Simulation summary

## LiCu2Ge (Fm-3m), geometry optimized at the r²SCAN level
LAK results
ρ₀λ product (constant mean free path approximation): 9.41 ×10⁻¹⁶ Ω m²

## CaPtGe2 (Immm), r2SCAN structure, axes a < b < c
PBEsol results
a-axis ρ₀λ figure of merit in the constant-mean-free-path approximation: 14.5 ×10⁻¹⁶ Ω m²
product of bulk resistivity and electron mean free path for current along b, with constant mean free path: 38.0 ×10⁻¹⁶ Ω m²
resistivity–mean free path product for transport along c, constant-λ approximation: 27.0 ×10⁻¹⁶ Ω m²
resistivity × mean free path (constant MFP, based on direction-averaged conductivity): 22.6 ×10⁻¹⁶ Ω m²

## K2SnBi (Pbcm), r2SCAN structure, axes c < a < b
LAK results
remark: without dispersion, so weakly bound layers or chains may lie too far apart
a-axis ρ₀λ figure of merit in the constant-mean-free-path approximation: 487 ×10⁻¹⁶ Ω m²
product of bulk resistivity and electron mean free path for current along b, with constant mean free path: 312 ×10⁻¹⁶ Ω m²
resistivity–mean free path product for transport along c, constant-λ approximation: 30.7 ×10⁻¹⁶ Ω m²
resistivity × mean free path (constant MFP, based on direction-averaged conductivity): 79.3 ×10⁻¹⁶ Ω m²

## Zr5NiSb3 (P63/mcm), geometry optimized at the r²SCAN level
HSE06 results
a-axis ρ₀λ figure of merit in the constant-mean-free-path approximation: 33.7 ×10⁻¹⁶ Ω m²
resistivity–mean free path product for transport along c, constant-λ approximation: 10.1 ×10⁻¹⁶ Ω m²
resistivity × mean free path (constant MFP, based on direction-averaged conductivity): 18.9 ×10⁻¹⁶ Ω m²

## MgPt5P (P4/mmm), r2SCAN structure
PBEsol results
a-axis ρ₀λ figure of merit in the constant-mean-free-path approximation: 15.1 ×10⁻¹⁶ Ω m²
resistivity–mean free path product for transport along c, constant-λ approximation: 14.7 ×10⁻¹⁶ Ω m²
resistivity × mean free path (constant MFP, based on direction-averaged conductivity): 15.0 ×10⁻¹⁶ Ω m²

## silver antimony telluride (R-3m), geometry optimized at the r²SCAN level
PBEsol results
remark: without dispersion, so weakly bound layers or chains may lie too far apart; the lattice has imaginary phonons at 295 K in one or more functionals
a-axis ρ₀λ figure of merit in the constant-mean-free-path approximation: 30.4 ×10⁻¹⁶ Ω m²
resistivity–mean free path product for transport along c, constant-λ approximation: 31.4 ×10⁻¹⁶ Ω m²
resistivity × mean free path (constant MFP, based on direction-averaged conductivity): 30.7 ×10⁻¹⁶ Ω m²

## Y4C5 (Pbam), r2SCAN structure, axes c < a < b
PBEsol results
a-axis ρ₀λ figure of merit in the constant-mean-free-path approximation: 26.1 ×10⁻¹⁶ Ω m²
product of bulk resistivity and electron mean free path for current along b, with constant mean free path: 23.3 ×10⁻¹⁶ Ω m²
resistivity–mean free path product for transport along c, constant-λ approximation: 16.4 ×10⁻¹⁶ Ω m²
resistivity × mean free path (constant MFP, based on direction-averaged conductivity): 21.1 ×10⁻¹⁶ Ω m²

## Ni2HfSb (P63/mmc), geometry optimized at the r²SCAN level
LAK results
a-axis ρ₀λ figure of merit in the constant-mean-free-path approximation: 12.3 ×10⁻¹⁶ Ω m²
resistivity–mean free path product for transport along c, constant-λ approximation: 33.3 ×10⁻¹⁶ Ω m²
resistivity × mean free path (constant MFP, based on direction-averaged conductivity): 15.5 ×10⁻¹⁶ Ω m²

## TaRuSi (Ima2), r2SCAN structure, axes c < a < b
HSE06 results
a-axis ρ₀λ figure of merit in the constant-mean-free-path approximation: 13.6 ×10⁻¹⁶ Ω m²
product of bulk resistivity and electron mean free path for current along b, with constant mean free path: 66.2 ×10⁻¹⁶ Ω m²
resistivity–mean free path product for transport along c, constant-λ approximation: 59.8 ×10⁻¹⁶ Ω m²
resistivity × mean free path (constant MFP, based on direction-averaged conductivity): 28.4 ×10⁻¹⁶ Ω m²

## NiAs-type nickel bismuthide
TASK results
remark: not checked against measurements
a-axis ρ₀λ figure of merit in the constant-mean-free-path approximation: 8.41 ×10⁻¹⁶ Ω m²
resistivity–mean free path product for transport along c, constant-λ approximation: 10.5 ×10⁻¹⁶ Ω m²
ρλ averaged over directions at constant λ: 9.01 ×10⁻¹⁶ Ω m²

## ZrNiGa (P-62m)
r²SCAN + spin-orbit coupling results
remark: not checked against measurements; the phonons aren't converged; the lattice has imaginary phonons at 295 K in one or more functionals
a-axis ρ₀λ figure of merit in the constant-mean-free-path approximation: 224 ×10⁻¹⁶ Ω m²
resistivity–mean free path product for transport along c, constant-λ approximation: 9.06 ×10⁻¹⁶ Ω m²
ρλ averaged over directions at constant λ: 25.1 ×10⁻¹⁶ Ω m²

## Ca6Ag16N (Im-3m), r2SCAN structure
PBEsol results
ρ₀λ product (constant mean free path approximation): 25.2 ×10⁻¹⁶ Ω m²